Calculated properties

rev-vdW-DF2 run on hydroxylated α-Al2O3(0001), with 15.3 bridging OH per nm², band of the bend of OH bonded to two Al and Hf (the higher in wavenumber of 2 such; 2 modes per cell) at the reacting site after the step O-H* + HfBr4 → O-HfBr3* + HBr, 1.4 nm² cell (remark: such values missed their lab check in r2SCAN+rVV10; the product may have lower forms) finished: harmonic wavenumber (intensity-weighted mean) = 1099 cm-1
HSE06 on r2SCAN geometries run on amorphous In-Ga-Zn oxide (In:Ga:Zn = 1:2:1), Zn atom (bonded to 4 O; to 3 O without the defect; 2.72 Å from the defect) at an O vacancy holding two H (charge +2; as one H on metal and a hydroxyl; the missing O was bonded to 2 Ga and 1 Zn; nearest metals Ga at 1.7 Å, Zn at 2.1 Å, Ga at 2.9 Å, Ga at 3.1 Å and Zn at 3.3 Å) (remark: such values missed their lab check; a learned potential made the glass; includes a lasting rearrangement of the glass) finished: quadrupole coupling C_Q of ⁶⁷Zn = 36.6 MHz
HSE06 run on 4H-CSi, O–P defect pair (O_i–P_C), 4H polytype, charge 0, spin 1/2, on the quasi-cubic site of C, about C1 symmetry, nucleus: Si with 1 O at 1.62 Å and 3 C at 1.85 to 1.89 Å, with the most spin (remark: this charge is never the stable one; probably depends on the cell's size; sensitive to the k-mesh; the isotropic part lacks core polarization) finished: isotropic ²⁹Si hyperfine coupling a = -110 MHz, axial ²⁹Si hyperfine coupling b (A∥ = a + 2b) = -15.4 MHz
RPBE//rev-vdW-DF2 run on SiHI2/NiSi(111) (Ni/Si termination, acac precoverage 1.9 × 10¹⁴ cm⁻²), 1.54 nm² cell, acac: acetylacetonate (remark: the same calculation in rev-vdW-DF2 missed its lab check on clean surfaces; an adsorbed state may be short-lived; the clean surface's cell may differ in width) finished: change in adsorption energy from the clean surface (positive if weaker) = 0.48 eV
HSE06 run on near-interfacial oxygen vacancy in the HfO2/GaN(0001) system, 3.0 Å into amorphous HfO2 from interface 1 (Ga face, (0001), of GaN), site bonded to 3 Hf (remark: one site in one model; the defect moves or rebonds away from this site) finished: net spin moment (charge state +1) = 1 μB, shortest distance across the vacancy, Hf-Hf (charge state +1) = 2.85 Å, largest Hirshfeld spin of one atom, on Hf (charge state +1) = 0.36 μB
BEEF-vdW on rev-vdW-DF2 geometries run on pristine Al(111), ordered monolayer of the carboxylic acid C19H38O2 (R-COOH → RCOO* + ½ H2, R = octadecyl), Γ = 4.84 molecules nm⁻², 1/cell (remark: this kind of calculation missed its lab check; such changes were mostly too negative; a thicker slab binds a little more weakly) finished: change in work function on coating = -1.83 eV
r2SCAN+rVV10 run on fluorinated rutile SnO2(110), with 9.3 F per nm², ligand transfer F* + TiCl4 → Cl* + TiFCl3, which hands Cl to a top Sn atom (originally bonded to 5 O and 1 F), 1.29 nm² cell (remark: sensitive to the slab's thickness) finished: Cl-Sn distance at the transition state (a bond that the reaction forms) = 2.85 Å, Ti-F distance at the transition state (a bond that the reaction forms) = 2.04 Å, Ti-Cl distance at the transition state (a bond that the reaction breaks) = 2.35 Å, F-Sn distance at the transition state (a bond that the reaction breaks) = 2.06 Å, lower bound on the transition state's imaginary frequency = 39 cm-1
DD-PBE0 on HSE06 geometries run on α-quartz O2Si, N–Hf defect pair (NO–HfSi), charge +2, spin 1/2, about C1 symmetry, nucleus: O with 2 Si at 1.58 to 1.64 Å, 2.76 Å from the atom with the most spin finished: isotropic ¹⁷O hyperfine coupling a = -4.87 MHz, axial ¹⁷O hyperfine coupling b (A∥ = a + 2b) = -3.51 MHz, quadrupole coupling eQVzz/h of ¹⁷O = -5.54 MHz, net spin on the atom (in its Voronoi cell) = 0.017 electrons
rev-vdW-DF2//r2SCAN+rVV10 run on GaN(0001), with three F for every four top Ga atoms, ligand transfer F* + Hhfac → hfac* + HF, which hands hfac to a top Ga atom (originally bonded to 3 N and 3 F), 1.40 nm² cell (remark: not checked against measurements; the polar slab has an unscreened field) finished: reaction energy (from the separated reactants to the separated products, in the surface's lowest form found) = -1.07 eV
r2SCAN ΔSCF on r2SCAN+rVV10 geometries run on hydroxylated anatase TiO2 (001) facet with 4.7 singly coordinated OH groups per nm², surface Ti atom (bonded to 5 O, and to N of the adsorbate; 1.6 Å below the adsorbate-free surface's top heavy atom) beside intact adsorbed 1,2,4-triazole, areal coverage of 0.78 per square nanometer (remark: the real surface's full reconstruction is left out; its calibration, in a metal, may not carry over; less sure for a transition metal in a compound) finished: core-level Ti 2p3/2 binding energy (from the vacuum level of the adsorbate-free surface, calibrated to one measured line) = 463.53 eV
r2SCAN+rVV10 run on a single Cu adatom at an A step (with a square microfacet) of Zn(0001) (remark: this method missed its lab check on barriers; the adatom is metastable, as it's lower once it enters or rearranges the surface) finished: hopping barrier on the upper terrace = 0.078 eV, hopping barrier along the step's foot = 0.375 eV, barrier for descending the step by a hop, from its upper edge = 0.003 eV, Ehrlich-Schwoebel barrier by a hop (descent saddle less terrace saddle) = -0.040 eV, barrier for descending the step by exchange, from its upper edge = 0.003 eV, Ehrlich-Schwoebel barrier by exchange (descent saddle less terrace saddle) = -0.040 eV
ωB97M-V//ωB97X-D3(BJ) run on formation of RhF5 and SiCl3F from RhF6 and SiCl3 via gas-phase abstraction (remark: this method missed its lab check on transition metals' reaction enthalpies) finished: reaction enthalpy at 298 K = -499.5 kJ/mol, Gibbs energy of reaction at 100 °C and 1 bar = -505.9 kJ/mol, Gibbs energy of reaction at 200 °C and 1 bar = -507.5 kJ/mol, Gibbs energy of reaction at 300 °C and 1 bar = -509.0 kJ/mol, Gibbs energy of reaction at 400 °C and 1 bar = -510.5 kJ/mol